monoclinic hafnium(IV) oxide (#14), Ir on the Hf site, charge 0, spin 1/2, about C1 symmetry, nucleus: O with 1 Ir at 2.09 Å and 3 Hf at 2.17 to 2.29 Å, 2.09 Å from the atom with the most spin by r²SCAN on HSE06 geometries → quadrupole coupling eQVzz/h of ¹⁷O -4.18 MHz, net spin on the atom (in its Voronoi cell) 0.043 electrons